Computed values

Crystal, Symmetry, Functional, Remark, Alloy formation enthalpy from the P6/mmm parent compounds ScB2 and YB2 [meV/atom]
YScB4, "Immm, no. 71", revPBE, doubtful: it includes the strain energy of another functional's geometry, 34.91